Computed values

## sinoite (disilicon dinitride oxide), iron replacing silicon (FeSi), charge 0, spin 2, about C1 symmetry, nucleus: N with 2 Si at 1.70 Å and 1 Fe at 1.88 Å, 1.88 Å from the atom with the most spin
HSE06 results
isotropic ¹⁴N hyperfine coupling a: 8.50 MHz
axial ¹⁴N hyperfine coupling b (A∥ = a + 2b): -1.23 MHz
quadrupole coupling eQVzz/h of ¹⁴N: -1.48 MHz
field-gradient asymmetry η: 0.20
net spin on the atom (in its Voronoi cell): 0.184 electrons
net s spin on the atom (in its PAW sphere): 0.013 electrons

## β-Si3N4 [P63/m], O on N's site next to P on Si's site, charge +1, spin 1/2, on the N site with 3 Si at a mean 1.73 Å, about Cs symmetry, nucleus: N with 1 P at 1.65 Å and 2 Si at 1.78 Å, 1.65 Å from the atom with the most spin
r2SCAN on HSE06 geometries results
remark: this charge is never the stable one; in a test radical the isotropic part was over 25% off the all-electron value
isotropic ¹⁴N hyperfine coupling a: 10.9 MHz
axial ¹⁴N hyperfine coupling b (A∥ = a + 2b): 7.98 MHz

## wurtzite gallium(III) nitride, nitrogen–aluminum defect pair (N$_{\mathrm{i}}$–Al$_{\mathrm{Ga}}$), charge +1, spin 1, about Cs symmetry, nucleus: N with 1 N at 1.26 Å and 2 Ga at 1.96 Å, part of the defect and with the most spin
PBEsol on HSE06 geometries results
isotropic ¹⁴N hyperfine coupling a: 7.54 MHz
axial ¹⁴N hyperfine coupling b (A∥ = a + 2b): 11.1 MHz
quadrupole coupling eQVzz/h of ¹⁴N: 0.55 MHz
net spin on the atom (in its Voronoi cell): 0.753 electrons

## monoclinic hafnium dioxide [P2$_1$/c], nitrogen–nitrogen defect pair (N$_{\mathrm{i}}$–N$_{\mathrm{i}}$), charge +1, spin 1/2, about C1 symmetry, nucleus: N with 1 N at 1.31 Å, 1 O at 1.38 Å and 3 Hf at 2.12 to 2.87 Å, part of the defect and with the most spin
PBEsol on HSE06 geometries results
remark: this charge is never the stable one
isotropic ¹⁴N hyperfine coupling a: 54.3 MHz
axial ¹⁴N hyperfine coupling b (A∥ = a + 2b): 18.9 MHz
quadrupole coupling eQVzz/h of ¹⁴N: 5.24 MHz
net spin on the atom (in its Voronoi cell): 0.330 electrons

## wurtzite aluminium nitride, aluminum antisite on the nitrogen site (AlN), charge -1, spin 1/2, about Cs symmetry, nucleus: N with 4 Al at 1.84 to 1.90 Å, 3.21 Å from the atom with the most spin, mean of 2 alike
r2SCAN on HSE06 geometries results
remark: in a test radical the isotropic part was over 25% off the all-electron value
isotropic ¹⁴N hyperfine coupling a: 3.92 MHz
axial ¹⁴N hyperfine coupling b (A∥ = a + 2b): 0.71 MHz

## c-indium sesquioxide, nitrogen–fluorine defect pair (NO–FO), charge +1, spin 1/2, about C1 symmetry, nucleus: N with 4 In at 2.11 to 2.54 Å, part of the defect and with the most spin
DD-PBE0 on HSE06 geometries results
isotropic ¹⁴N hyperfine coupling a: 23.3 MHz
axial ¹⁴N hyperfine coupling b (A∥ = a + 2b): 37.2 MHz
quadrupole coupling eQVzz/h of ¹⁴N: 5.29 MHz
net spin on the atom (in its Voronoi cell): 0.856 electrons

## wurtzite ZnO [P63mc], N on O's site, charge +2, spin 1/2, about Cs symmetry, nucleus: N with 1 O at 1.36 Å and 3 Zn at 1.93 to 2.13 Å, part of the defect and with the most spin
HSE06 results
remark: this charge is never the stable one
isotropic ¹⁴N hyperfine coupling a: 19.9 MHz
axial ¹⁴N hyperfine coupling b (A∥ = a + 2b): 27.2 MHz
quadrupole coupling eQVzz/h of ¹⁴N: -5.38 MHz
field-gradient asymmetry η: 0.69
net spin on the atom (in its Voronoi cell): 0.510 electrons
net s spin on the atom (in its PAW sphere): 0.013 electrons

## h-boron nitride, missing nitrogen atom (VN), at the measured lattice, charge 0, spin 1/2, about Cs symmetry, nucleus: N with 3 B at 1.44 to 1.45 Å, 3.12 Å from the atom with the most spin
DD-PBE0 on HSE06 geometries results
isotropic ¹⁴N hyperfine coupling a: 3.29 MHz
axial ¹⁴N hyperfine coupling b (A∥ = a + 2b): 0.78 MHz
quadrupole coupling eQVzz/h of ¹⁴N: -0.11 MHz
net spin on the atom (in its Voronoi cell): 0.017 electrons

## diamond cubic Si [Fd-3m], B on Si's site next to N on Si's site, charge -1, spin 1/2, about C3v symmetry, nucleus: N with 3 Si at 1.83 to 1.84 Å, part of the defect, 3.48 Å from the atom with the most spin
DD-PBE0 on HSE06 geometries results
remark: sensitive to the k-mesh
isotropic ¹⁴N hyperfine coupling a: 32.0 MHz
axial ¹⁴N hyperfine coupling b (A∥ = a + 2b): 0.20 MHz
quadrupole coupling eQVzz/h of ¹⁴N: -3.20 MHz
net spin on the atom (in its Voronoi cell): 0.028 electrons

## diamond (carbon), nitrogen interstitial (N$_{\mathrm{i}}$), charge 0, spin 1/2, about C2v symmetry, nucleus: N with 3 C at 1.27 to 1.38 Å, part of the defect, 1.27 Å from the atom with the most spin
r2SCAN on HSE06 geometries results
remark: in a test radical the isotropic part was over 25% off the all-electron value
isotropic ¹⁴N hyperfine coupling a: -8.08 MHz
axial ¹⁴N hyperfine coupling b (A∥ = a + 2b): 0.61 MHz